Formula & Space group & System & Theory & Density of states within about 0.4 eV of the Fermi level [states/eV per atom] \\
\hline
Y6RuIn2 & P31m & Sn substituting for In, 1 in 6 & DFT-PBEsol & 1.090 \\
Mo2GaC MAX phase & P63/mmc & F on the C site, 1 of 8 replaced & DFT (r2SCAN) & 0.554 \\
Cu2NiZnTe4 & I-42m & Li on the Cu site, 1 of 8 replaced & DFT-PBEsol & 0.692 \\
SrPdSb & I41md & Na on the Sr site, 1 of 10 replaced & hybrid DFT (HSE06) & 0.378 \\
La2Ir4GaSi3 & P-4m2 & neutral Ir monovacancy (site 2 of 3), calculated in a cell of 30 atoms & mBEEF & 0.553 \\
FeSi & Pm-3m & As on the Si site, 1 of 16 replaced & r2SCAN+SOC & 0.594 \\
Zr2TiMo3N6 & P312 & - & DFT (LDA) & 0.357 \\
Sc8P4Se3S & Fmm2 & - & SG4 & 0.374 \\
HfPd14Ag & P4/mmm & - & optB86b-vdW & 1.150 \\
CaAuAl & P31m & neutral Au-on-Ca antisite, 27-atom cell & MS2 & 0.494 \\
BaTa5O8 & P4/m & neutral O monovacancy (site 2 of 2), calculated in a cell of 28 atoms & DFT-PBEsol & 0.195 \\
Ca2Au8Sn & P-1 & - & DFT (r2SCAN) & 0.322 \\